First-principles data

Calculations on a TmPd₂Si(101) slab (Pnma, orthorhombic) with RPBE yield a RPBE adsorption energy of H of -0.43 eV, a RPBE adsorption energy of S of -1.898 eV and a RPBE adsorption energy of H relative to that of S of 1.47 eV.
Calculations on an In₄GeS₃(001) slab (I4/mmm, tetragonal) with RPBE yield a RPBE adsorption energy of H of 0.15 eV, an adsorption energy of OH calculated with the RPBE functional of 0.23 eV and a RPBE adsorption energy difference ΔE_H − ΔE_OH of -0.08 eV.
Calculations on the (103) surface of HfTi2N2 (Immm) with RPBE yield a RPBE adsorption energy of H of -0.69 eV, an adsorption energy of OH calculated with the RPBE functional of -1.536 eV and a RPBE adsorption energy difference ΔE_H − ΔE_OH of 0.84 eV.
With RPBE, we obtain for a EuH(111) slab (Fm-3m, cubic) a RPBE adsorption energy of H of -0.74 eV.
Calculations on CuSn₂Sb₃ (R3m, rhombohedral) with RPBE yield a RPBE adsorption energy of H of 0.37 eV, an adsorption energy of OH calculated with the RPBE functional of 0.28 eV and a RPBE adsorption energy difference ΔE_H − ΔE_OH of 0.08 eV.
With RPBE, we obtain for Y₂Ni₁₂Si₇ (P-6, hexagonal) a RPBE adsorption energy of H of -0.69 eV, an adsorption energy of CH₃ calculated with the RPBE functional of 0.28 eV and a RPBE adsorption energy difference ΔE_H − ΔE_CH₃ of -0.97 eV.
With RPBE, we obtain for a FeB-type YPt(210) slab a RPBE adsorption energy of H of -0.38 eV.
With RPBE, we obtain for a NbWNi₆(001) slab (Pmm2, orthorhombic) a RPBE adsorption energy of H of -0.51 eV.